Calculated properties

diffusion of the interstitial C along the Σ7 (321)[-111] symmetric tilt grain boundary in CsCl-type NiAl by DFT (r2SCAN) (remark: not checked against measurements) → E_seg relative to the same defect in bulk NiAl (negative = bound) -1.82 eV
diffusion of the interstitial C along the coincidence interface of NiAl(110) with N-terminated wurtzite AlN(000-1), matched at 8:11 surface cells, rotated by 12.4°, AlN strained by 3.7% and -2.7% by DFT (PBEsol) (remark: the same calculation in r2SCAN missed its lab check; an idealized interface; some host atoms leave their sites in the lowest form) → E_seg relative to the same defect in bulk NiAl (negative = bound) -1.82 eV